Computed values

Calculations on PrCuS2 (P2_1/c) with HSE06 hybrid DFT (remark: 4f levels left out) yield a calculated minimum vertical gap between the valence and conduction bands of 2.03 eV.